aqueous half-reaction [Cu(NO3)(H2O)5]⁺ + e⁻ ⇌ [Cu(NO3)(H2O)3] + 2 H2O, ligand, in any protonation state: nitrate by LC-ωPBE-D3(BJ)/SMD//B3LYP-D4 with no outer waters and a literature proton hydration energy (remark: the same calculation in ωB97M-V/SMD missed its lab check; the method's mean absolute error on like measurements is 0.44 V) -> E°_red (vs. SHE) 0.73 V
aqueous half-reaction [CeO(H2O)6]²⁺ + 2 H2O + H⁺ + e⁻ ⇌ [Ce(OH)(H2O)8]²⁺ by r2SCAN-D4/SMD//B3LYP-D4 with 12 explicit outer waters (remark: the method's mean absolute error on like measurements is 0.30 V; Ce's f orbital was held fixed, which can move it by several kJ/mol) -> E°_red (vs. SHE) 0.83 V
aqueous half-reaction [MoOCl(OH)2(H2O)2] + e⁻ ⇌ [MoCl(OH)4(H2O)]⁻ by ωB97M-V/SMD//B3LYP-D4 with no outer waters and a literature proton hydration energy (remark: this method missed its lab check; the method's mean absolute error on like measurements is 0.49 V) -> E°_red (vs. SHE) -0.39 V
aqueous half-reaction [TeO2(OH)4]²⁻ + 2 H⁺ + 2 e⁻ ⇌ [TeO2(OH)2]²⁻ + 2 H2O by PBE0-D3(BJ)/SMD//B3LYP-D4 with no outer waters (remark: the same calculation in ωB97M-V/SMD missed its lab check; the method's mean absolute error on like measurements is 0.38 V) -> E°_red (vs. SHE) 0.90 V
aqueous half-reaction [MoO2(H2O)4]²⁺ + H⁺ + e⁻ ⇌ [MoO(OH)(H2O)4]²⁺ by r2SCAN-D4/SMD//B3LYP-D4 with no outer waters (remark: the same calculation in ωB97M-V/SMD missed its lab check; the method's mean absolute error on like measurements is 0.26 V) -> E°_red (vs. SHE) 0.27 V
aqueous half-reaction [CrOF4(OH)]⁻ + 3 H⁺ + 3 e⁻ ⇌ [CrF4(H2O)2]⁻ by LC-ωPBE-D3(BJ)/SMD//B3LYP-D4 with no outer waters (remark: the same calculation in ωB97M-V/SMD missed its lab check; the method's mean absolute error on like measurements is 0.44 V) -> E°_red (vs. SHE) 2.26 V
aqueous-phase redox equilibrium [Ti(OH)3(H2O)3]⁺ + e⁻ ⇌ [Ti(OH)3(H2O)3]⁰ by ωB97M-V/C-PCM//B3LYP-D4 with no outer waters and a literature proton hydration energy (remark: the same calculation in ωB97M-V/SMD missed its lab check) -> E°_red (vs. SHE) -0.46 V
aqueous half-reaction [MoO2Cl2(OH)(H2O)]⁻ + H⁺ + e⁻ ⇌ [MoOCl2(OH)2(H2O)]⁻ by ωB97M-V/SMD//B3LYP-D4 with 12 explicit outer waters (remark: the method's mean absolute error on like measurements is 0.19 V) -> E°_red (vs. SHE) 0.54 V
aqueous half-reaction [Mn(OH)3(H2O)3] + e⁻ ⇌ [Mn(OH)3(H2O)2]⁻ + H2O by PBE0-D3(BJ)/SMD//B3LYP-D4 with 12 explicit outer waters (remark: the method's mean absolute error on like measurements is 0.19 V) -> E°_red (vs. SHE) 0.21 V